| Formula | Space group | Method | Remark | Result | experiment |
|---|---|---|---|---|---|
| triclinic TaWS<sub>4</sub> (tantalum tungsten sulfide) | P1, no. 1 | optB88-vdW | - | density of states within about 0.4 eV of the Fermi energy 0.446 states/eV per atom | - |
| V2MoW | Pmmm | DFT-r2SCAN | - | density of states within about 0.4 eV of the Fermi energy 0.911 states/eV per atom; maximum zone-centre vibrational frequency of the computational cell 310.0 cm-1; ΔE<sub>mix</sub> vs. Cmmm VMo and Cmmm VW 0.983 meV/atom | - |
| tetragonal Zr<sub>4</sub>TiNb<sub>3</sub>Ge<sub>4</sub> (zirconium titanium niobium germanide) | I-42m, no. 121 | DFT-r2SCAN | - | density of states within about 0.4 eV of the Fermi energy 0.516 states/eV per atom | - |
| tetragonal ScSbSe | P4/nmm, no. 129 | rev-vdW-DF2 | - | density of states within about 0.4 eV of the Fermi energy 0.461 states/eV per atom | - |
| monoclinic SrSb<sub>2</sub> (strontium antimonide) | P2<sub>1</sub>/m, no. 11 | DFT-PBEsol | - | density of states within about 0.4 eV of the Fermi energy 0.315 states/eV per atom | - |
| monoclinic InGe<sub>2</sub> (indium germanide) | C2/m, no. 12 | DFT-PBEsol | - | density of states within about 0.4 eV of the Fermi energy 0.449 states/eV per atom | - |
| HfMn4Zn | F-43m | LAK | - | density of states within about 0.4 eV of the Fermi energy 1.059 states/eV per atom | - |
| orthorhombic Au-Cu-In-Sn compound AuCu<sub>4</sub>InSn<sub>2</sub> | Pmm2, no. 25 | DFT-r2SCAN | - | density of states within about 0.4 eV of the Fermi energy 0.399 states/eV per atom; maximum zone-centre vibrational frequency of the computational cell 236.9 cm-1 | - |
| rhombohedral ordered Ta<sub>0.5</sub>Nb<sub>1.5</sub>V<sub>3</sub>Al | R3m, no. 160 | BEEF-vdW | - | density of states within about 0.4 eV of the Fermi energy 1.136 states/eV per atom; ΔE<sub>mix</sub> vs. R-3m Nb<sub>2</sub>V<sub>3</sub>Al and R-3m Ta<sub>2</sub>V<sub>3</sub>Al 0.183 meV/atom | - |
| Cu3Ga | Pm-3m | DFT-HSE06 | - | density of states within about 0.4 eV of the Fermi energy 0.250 states/eV per atom | - |
| orthorhombic Co-Pt compound CoPt | Pmma, no. 51 | DFT-r2SCAN | not the ground state | density of states within about 0.4 eV of the Fermi energy 0.834 states/eV per atom; maximum spin magnetic moment on a single atom 2.199 μB | CoPt (CuAuI type, P4/mmm): ordered moment = 1.6 μB (for Co, atomically ordered) |
| monoclinic In<sub>6</sub>N<sub>2</sub>AsPSb<sub>2</sub> | Cm, no. 8 | DFT-PBEsol | - | density of states within about 0.4 eV of the Fermi energy 0.191 states/eV per atom; maximum zone-centre vibrational frequency of the computational cell 482.6 cm-1; ΔE<sub>mix</sub> vs. P3m1 In<sub>3</sub>NAsSb and P3m1 In<sub>3</sub>NPSb 0.194 meV/atom | - |